Within r²SCAN-D4//ωB97X-D3(BJ), gaseous Mo(NCMe) (name: (acetonitrile)molybdenum) (remark: not checked against measurements; a ground state's spin is unsure; the ion may have a lower form) is found to have an AEA of 0.67 eV.
Within HSE06 on r²SCAN geometries, an O atom (bonded to 2 In and 1 Ga; 2.95 Å from the defect) at an O vacancy (charge 0; the missing O was bonded to 3 In and 1 Ga; nearest metals In at 1.7 Å, Ga at 1.8 Å, In at 2.2 Å, In at 2.6 Å and Ga at 3.0 Å) in amorphous InGaO_x (In/Ga = 1/1) (remark: such values missed their lab check; a learned potential made the glass) is found to have a ¹⁷O QCC (C_Q) of 4.23 MHz.
The reaction Zr(NEtMe)4 → Zr(NEtMe)3* + NEtMe* (dissociative adsorption) on bare Si(100) surface, p(2×2) buckled-dimer reconstruction (1.18 nm² surface cell) was studied in r²SCAN+rVV10 (remark: this method missed its lab check on barriers; a higher saddle may lie on the way; crowded by its periodic images; the saddle covers only a later part of the step), where its reaction barrier with respect to the adsorbed initial state equals 1.40 eV and its TS energy relative to isolated reactants equals -2.92 eV.
Within r²SCAN-D4//ωB97X-D3(BJ), the gas-phase dissociative ionization e⁻ + W(NtBu)(NMe2) → W(NtBu) + NMe2⁺ (rearranged) + 2 e⁻ (remark: not checked against measurements; a ground state's spin is unsure) is found to have a thermochemical reaction threshold ΔE(0 K) of 9.65 eV.
Cr replacing vanadium (Cr(V)) in trigonal NV2 (space group P-31m) was studied in optB86b-vdW on r²SCAN geometries (remark: not checked against measurements), where its heat of solution of chromium (references: bulk Cr and bulk V) equals 0.91 eV.
Y on Al's site next to Zn on Al's site in alpha-Al2O3 (space group R-3c) (charge 0, spin 1/2, about C1 symmetry, nucleus: O with 4 Al at 1.86 to 2.00 Å, 2.48 Å from the atom with the most spin) was studied in HSE06 hybrid DFT, where its principal component of A(¹⁷O) with the smallest absolute value equals 1.63 MHz, its ¹⁷O principal hyperfine coupling constant (middle by magnitude) equals 1.71 MHz, its principal component of A(¹⁷O) with the largest absolute value equals -41.2 MHz and its core contribution to the ¹⁷O Fermi contact term equals 11.7 MHz.
Within rev-vdW-DF2 on r²SCAN+rVV10 geometries, one CH4 molecule in amorphous phase of As2Se3 (remark: not checked against measurements; a learned potential made the glass; in some cells one of the path's saddles is unconfirmed, so the barrier may be too low, or a lower path may be missing) is found to have a median permeation barrier over 5 cells (highest point on the lowest-barrier path through the glass, relative to the free gas) of 0.89 eV and a median Ea for diffusion (highest transition state on the easiest route through the glass vs. the most stable site, n = 5 cells) of 0.92 eV.
The etch step (*N)SiF3 + PF3(g) → *N(PF2) + SiF4(g) (PF3 breaking the last Si-N back bond; once the site has reacted with 2 HF) on β-Si3N4(0001) (NH2: 6.0 nm⁻², NH: 6.0 nm⁻²) (1.50 nm² supercell) was studied in r²SCAN+rVV10, where its product N-P bond length (new bond) equals 1.68 Å.
Within RPBE, Ta diffusion in fcc Rh (bulk) (remark: the same calculation in r2SCAN missed its lab check) is found to have a Q (formation + migration) of 3.45 eV.
Pt on Ti's site in rutile TiO2 (space group P42/mnm) (net spin 2 μB at charge +2 and 1 μB at charge +1) was studied in DD-r²SCAN (remark: the spin is unsure; depends on the cell's size; the host also self-traps holes; such barriers missed their lab check, and real ones can be far lower), where its classical hole capture barrier at charge +1 from the configuration coordinate diagram equals 0.00 eV and its hole capture barrier from Marcus theory (initial charge state +1) equals 0.01 eV.
Ga_Hf defect near the interface between amorphous HfO2 and the amorphous InGaZn4O7 beneath it (6.0 Å from interface 2 in a-HfO2, coordinated by 6 O) was studied in HISS (remark: one site in one model; involves a charge at which the stack's own anions bond to each other; a charge may be bound only by the small cell; the same calculation in HSE06 missed its lab check), where its effective correlation energy U (negative for negative-U behavior), charge state +1 equals 2.24 eV and its effective correlation energy U (negative for negative-U behavior), charge state 0 equals -0.88 eV.
Within BEEF-vdW on rescaled rev-vdW-DF2 geometries, Pd substituting for one Ir atom 4.6 Å beneath the stepped Ir(211) surface (remark: the same calculation in rev-vdW-DF2 missed its lab check on pure metals) is found to have an E_sub (Pd replacing Ir, solid Pd and Ir as references) of 0.51 eV.
The P-F pair (P(Si)–F(O)) in sinoite (N2OSi2) (charge +1, spin 1/2, about C1 symmetry, nucleus: N with 1 P at 1.65 Å and 2 Si at 1.77 to 1.78 Å, 1.65 Å from the atom with the most spin) was studied in r²SCAN on HSE06 geometries (remark: in a test radical the isotropic part was over 25% off the all-electron value), where its ¹⁴N isotropic hyperfine coupling constant equals 20.6 MHz and its axial part b of the ¹⁴N hyperfine interaction (A∥ = a_iso + 2b) equals 7.72 MHz.
Au in an interstitial position (Au(i)) in wurtzite CdS (space group P63mc) was studied in r²SCAN+rVV10, where its net atomic charge of Au from Bader analysis, defect charge state +1 equals 0.05 e.
Within r²SCAN+rVV10, a bilayer of GaSe-type Ga2SSe (Se-Ga-Ga-S from the bottom) on GaS sliding from AbbA BccB to AbbA CaaC stacking (sites lettered from the bottom, anions in capitals, strained to a common lattice) (remark: not checked against measurements; the shear stress is rough) is found to have a peak interlayer shear stress (out of AbbA CaaC stacking) of 283 MPa.
Within transition-state theory on HSE06-D3(BJ)//r²SCAN+rVV10 with a ωB97M-V cluster correction, the reaction O-H* + Si2Cl6 → O-SiCl3* + SiHCl3 (first ligand exchange; SiCl3 = trichlorosilyl) on amorphous SiO2 with 4.1 OH per nm² (1.45 nm² cell) (remark: r2SCAN+rVV10 missed its lab check on barriers; a lower path may exist; one patch of a glass that a learned potential made) is found to have a log10 of the pseudo-first-order rate constant (s⁻¹) for reaction of a free site with the gas at 1 Torr and 100 °C of -10.9, a log10 of the pseudo-first-order rate constant (s⁻¹) for reaction of a free site with the gas at 1 Torr and 200 °C of -8.7, a log10 of the pseudo-first-order rate constant (s⁻¹) for reaction of a free site with the gas at 1 Torr and 300 °C of -7.2, a log10 of the pseudo-first-order rate constant (s⁻¹) for reaction of a free site with the gas at 1 Torr and 400 °C of -6.2, a log_10 k(100 °C) for barrier crossing by the adsorbed reactant (k in s⁻¹) of -9.9 and a log_10 k(200 °C) for barrier crossing by the adsorbed reactant (k in s⁻¹) of -5.4.
Within DFT (PBEsol), the band of the symmetric N-H stretch of weakly hydrogen-bonded NH2 bonded to Al (2 modes per cell) at the reacting site after the step N-H* + N-Hf(NH2)3* → (N)2Hf(NH2)2* + NH3 (earlier: HfCl4 binds at N-H and loses Cl as HCl, then NH3 replaces the grafted group's Cl with NH2, releasing HCl (three times)) on AlN(10-10) surface with each top-layer Al capped by one NH2 and each top-layer N by one H (0.9 nm² supercell) (remark: the product may have lower forms) is found to have an avg. bond length (stretching bonds) of 1.023 Å.
the 8-formula-unit SrTiO3 perovskite supercell with 1 Pb substituted for Sr (stress-free, space group R3, pseudocubic axes a ≤ b ≤ c, single domain at 0 K and fixed strain) was studied in DFT (PBEsol) (remark: the same calculation in r2SCAN+rVV10 missed its lab check; seems to include a switch that may be irreversible; the cell is polar, so this may be a frozen ferroelectric's response; omits the quantum motion that keeps real SrTiO3 non-polar), where its relative permittivity εr in the c direction from the D–E chord between ±1 MV/cm equals 294, its field-induced polarization at 1 MV/cm along c (stiffer field polarity) equals 9.66 μC cm⁻², its dielectric energy density at 1 MV/cm along the stiffer of the ±c directions equals 4.21 J/cm³, its electric polarisation induced by a 1 MV/cm field in the more polarisable sense of the c axis equals 42.25 μC cm⁻² and its electrostatic energy density stored under a field of 1 MV/cm applied in the softer sense of the c axis equals 5.32 J/cm³.
The bound He–vacancy pair, with the vacancy on the Al site, in cubic AlRh (space group Pm-3m) (He coordinated by 8 Rh and 6 Al, vacancy formation energy included, He referenced to He gas and removed Al to elemental Al) was studied in RPBE on rescaled r²SCAN geometries (remark: not checked against measurements), where its dissolution energy neglecting zero-point vibrations equals 3.55 eV and its E_sol incl. r2SCAN ZPE equals 3.64 eV.
The ligand transfer F* + SiHCl(CH3)2 → H* + SiFCl(CH3)2, which hands H to a top In atom (originally bonded to 3 O and 3 F) on fluorinated (111) facet of bixbyite In2O3 carrying 3.4 F per square nanometre (surface unit cell of 1.78 nm²) was studied in RPBE//r²SCAN+rVV10 (remark: not checked against measurements; the reagent may bind far more strongly at the surface's O), where its E_ads of the reactant prior to reaction (more negative = stronger binding) equals 0.38 eV.
the aqueous-phase scission of the Si-O linkage by F⁻ in the Si(OSiH3)(CH3)2-OSiH3 cluster representing a low-κ organosilicate dielectric (plus 3 explicit H2O, etchant conc. 1 M, proceeding associatively) was studied in ωB97M-V/SMD//B3LYP-D4 (remark: this method missed its lab check), where its relative Gibbs energy of the pre-reactive complex (25 °C, separated reactants as zero) equals 39.1 kJ mol⁻¹, its ΔG(INT) vs. separated reactants (adduct, 25 °C) equals 64.0 kJ mol⁻¹, its G(TS2) − G(separated reactants) for the Si–O bond-breaking step at 25 °C equals 82.4 kJ mol⁻¹ and its ΔG(separated reactants → product complex) at 25 °C equals 57.2 kJ mol⁻¹.
Within DD-PBE0 on HSE06 geometries, the vacancy-Al pair (V(O)–Al(La)) in A-type La2O3 (charge -1, spin 1/2, on the O site with 4 La at a mean 2.39 Å, about Cs symmetry, nucleus: La with 6 O at 2.38 to 2.84 Å, with the most spin, mean of 2 alike) is found to have a spin density integrated over the atom's Voronoi cell of 0.168 electrons.
Within RPBE//rev-vdW-DF2, the MoSi2(112) surface reaction Si2Cl6* → SiCl2SiCl3* + Cl* (tetragonal structure, Si-terminated slab, 6.5 at./nm² of preadsorbed Cl) (1.24 nm² surface supercell) (remark: the saddle has no imaginary mode on a rigid slab; the surface itself rearranges; the layer rearranges into a higher form than its reference, and a lower one may exist; may include a further rebuilding of the surface; the barrier may be too low, as DFT didn't follow the whole path) is found to have a transition-state energy relative to the gas-phase reactant of 2.80 eV.
Within B2GP-PLYP-D3(BJ)//ωB97X-D3(BJ), gas-phase dissociative electron capture by [YCl3(thf)] producing Cl⁻ and neutral [YCl2(thf)] (thf: tetrahydrofuran) (remark: not checked against measurements) is found to have a thermochemical reaction threshold ΔE(0 K) of 2.20 eV.
cubic RuSi (space group Pm-3m) ([111] tensile test under a steady hydrostatic tensile preload of 2 GPa, otherwise free to deform, stress and strain zeroed after preloading) was studied in r2SCAN meta-GGA (remark: not checked against measurements; approximate; only a few wavevectors were tested), where its ideal strength (true stress, limited by phonon instability) equals 13.0 GPa and its tensile ε_eng at instability onset equals 7.3 %.
An unsupported (0001) film with a thickness of 3.11 nm, made of trigonal Al3Pt2 (space group P-3m1) (30 atomic planes, Al termination top and bottom, bulk-truncated d12(Al–Pt) = 0.97 Å, 300 K, I ∥ [11-20]) was studied in r2SCAN meta-GGA (remark: not checked against measurements), where its ballistic electrical conductance per unit transverse length equals 19.3 G₀/nm, its ballistic conductance per unit cross-sectional area equals 0.480 ×10¹⁵ S/m², its per-area ballistic conductance ratio (G/A)/(G/A)_bulk equals 0.993 and its conductivity relative to bulk at the same constant relaxation time equals 0.927.
Within RPBE on rescaled rev-vdW-DF2 geometries, one Rh atom filling a single Zr vacancy 1.1 Å beneath the Si-terminated (021) facet of ZrSi2 (b > a > c) (remark: the same calculation in rev-vdW-DF2 missed its lab check on pure metals) is found to have an E_sub (Rh replacing Zr, solid Rh and Zr as references) of 0.91 eV and a solute segregation energy (zero at the corresponding site 4.6 Å deep, negative where this site is more stable) of -1.35 eV.
Within LC-ωPBE-D3(BJ)/SMD//B3LYP-D4, the aqueous cleavage of the Si-O bond of SiF3-OAl(OH)3⁻ (a cluster model of a silicate of Al) by water (3 further explicit waters, in pure water, associative path) (remark: this method missed its lab check; includes the metal's uptake of water; the metal may hold too few waters; forms with a further bridge, which can be much lower, were left out) is found to have a free energy of adduct intermediate IM3 with respect to the isolated reactants at 25 °C of 8.7 kJ mol⁻¹, a Gibbs free energy of TS4 (Si–O bond formation) relative to the separated reactants at 25 °C of 32.5 kJ mol⁻¹, a ΔG(INT4) vs. separated reactants (adduct, 25 °C) of 23.1 kJ mol⁻¹, a relative free energy ΔG of the adduct IM5 at 25 °C (separated reactants taken as zero) of 30.9 kJ mol⁻¹, a ΔG(TS6, Si–O cleavage) vs. separated reactants at 25 °C of 49.7 kJ mol⁻¹ and a ΔG(separated reactants → product complex) at 25 °C of 13.6 kJ mol⁻¹.
solid Al2Cu2(OiPr)10 (molecular crystal, SG P21/c, 2 f.u./primitive cell, disordered structure treated as ordered) was studied in PBE0-D4//rev-vdW-DF2 (remark: the same calculation in rev-vdW-DF2 missed its lab check on differences between like compounds), where its energy of sublimation in the static-lattice approximation equals 162.5 kJ mol⁻¹, its sublimation enthalpy at 298 K from the static energy with a −2RT correction equals 157.5 kJ mol⁻¹ and its D4 term of the sublimation energy excluding zero-point and thermal effects equals 189.9 kJ mol⁻¹.
Within r2SCAN meta-GGA, an In atom (neighbours O at 2.04, 2.09, 2.12, 2.16 and 2.17 Å; nearest metal Zn at 3.00 Å; 3.94 Å from the defect) at an O vacancy holding one H (charge 0; as H on metal; the missing O was bonded to 3 In and 1 Zn; nearest metals Zn at 1.9 Å, In at 2.0 Å, In at 2.3 Å, In at 2.6 Å and Zn at 3.7 Å) in amorphous In-Ga-Zn-O (In:Ga:Zn = 1:1:2) (remark: a learned potential made the glass; it may ionize in a larger cell; this form is never the stable one in HSE06) is found to have a s-like net spin within the atom's PAW radius of 0.006 electrons, a p contribution to the atom's net spin in its projector augmented-wave (PAW) sphere of 0.004 electrons and an atomic d spin population ρd within the PAW radius of 0.001 electrons.
Within RPBE on r²SCAN geometries, vacancy-mediated migration of Cd in cubic HfN (space group Fm-3m) (Hf-site species + V_Hf pair, chemical-potential range cut off by elemental precipitation or spontaneous vacancies, stability against other compounds not imposed) (remark: the same calculation in r2SCAN missed its lab check; diffusion in real samples may be far faster) is found to have an Ea for diffusion, equilibrium cv, Hf-rich of 4.72 eV and an Ea for diffusion, equilibrium cv, N-rich of 3.95 eV.
An O atom (bonded to 1 Ga and 2 Zn at 1.80 to 1.94 Å) in amorphous Ga-Zn oxide (Ga:Zn = 1:1) (defect-free, quenched sample 3) was studied in r2SCAN meta-GGA (remark: such values missed their lab check; a learned potential made the glass), where its ¹⁷O QCC (C_Q) equals 5.25 MHz and its quadrupolar asymmetry equals 0.26.